DFT results

| compound | system | theory | remark | result |
|---|---|---|---|---|
| H-decorated Ge dangling-bond defect (two Ge-Ge back bonds, one Ge-O back bond) close to the Ge(001)-GeO2 interface | d_int = 0.8 Å (in Ge, from interface #1) | HISS | one site in one model; a lower structure may be missing; not checked against measurements | passivation reaction energy (negative if exothermic) exchanging atoms with H2 molecules (Fermi level at mid-gap of Ge) -0.80 eV |
| C on O's site with added H near the interface of amorphous SiO2 on amorphous InGaZnO4 (model 2) | 6.6 Å into the amorphous InGaZnO4 from interface 1 | DFT-HSE06 | one site in one model; includes a wider rearrangement of the stack; an unsure charge correction; the passivant doesn't stay bonded at the defect; its depth differs with its charge; not checked against measurements | passivation reaction energy (negative if exothermic) exchanging atoms with H2 molecules (Fermi level at mid-gap of amorphous InGaZnO4) -2.03 eV |